When InGaS2 (R3m) is calculated with PBEsol (remark: doubtful: it includes the strain energy of another functional's geometry), the formation enthalpy is -0.56 eV per atom.
When InGaAl4N6 (Cm) is calculated with r2SCAN, the formation enthalpy is -1.17 eV per atom.
When rhombohedral InGaSSe (R3m, rhombohedral) is calculated with rev-vdW-DF2, the formation enthalpy is -0.56 eV per atom.
We ran LDA on orthorhombic ordered W0.5Mo0.5Te2 (Pmn2_1, orthorhombic) (remark: doubtful: it includes the strain energy of another functional's geometry) and found that its formation enthalpy is -0.12 eV per atom.
We ran PET-OMat-S (machine-learned potential) on monoclinic ordered Hf0.75Zr0.25N (C2/m, monoclinic) and found that its formation enthalpy is -1.82 eV per atom.
We ran PBEsol on orthorhombic strontium hafnium oxide (Imma, orthorhombic) (remark: doubtful: it includes the strain energy of another functional's geometry) and found that its formation enthalpy is -3.50 eV per atom. In the lab, SrHfO3 (monoclinic) shows a formation enthalpy of -1827 kJ/mol, or -3.787 eV/atom.
When cubic Sc3TiN4 (Pm-3m, cubic) is calculated with PBE, the formation enthalpy is -1.86 eV per atom.
When E-phase TiNiSi is calculated with PBE, the formation enthalpy is -0.84 eV per atom.
When rhombohedral ReAg2Cl6 (R-3, rhombohedral) is calculated with rev-vdW-DF2, the formation enthalpy is -0.65 eV per atom.
When monoclinic Cd2Zn4S3Te2Se (Cm, monoclinic) is calculated with r²SCAN+SOC (remark: doubtful: it includes the strain energy of another functional's geometry), the formation enthalpy is -0.71 eV per atom.
We ran PBEsol on tetragonal Fe3Co2Ni (P4/mmm, tetragonal) (remark: doubtful: it includes the strain energy of another functional's geometry) and found that its formation enthalpy is 0.04 eV per atom.
We ran PBE on monoclinic Hf5N5S2 (C2/m, monoclinic) and found that its formation enthalpy is -1.60 eV per atom.
We ran revPBE+D3(BJ) on monoclinic AlBN2 (Cm, monoclinic) (remark: doubtful: it includes the strain energy of another functional's geometry) and found that its formation enthalpy is -1.16 eV per atom.
When monoclinic Al3InB2P2As4 (C2, monoclinic) is calculated with MACE-MPA-0+D3(BJ) (machine-learned potential), the formation enthalpy is -0.09 eV per atom.
We ran PBE on monoclinic Sc3AlInN5 (Cm, monoclinic) (remark: doubtful: it includes the strain energy of another functional's geometry) and found that its formation enthalpy is -1.23 eV per atom.
We ran r2SCAN on monoclinic ordered CdSe0.25Te0.75 (Cm, monoclinic) and found that its formation enthalpy is -0.60 eV per atom.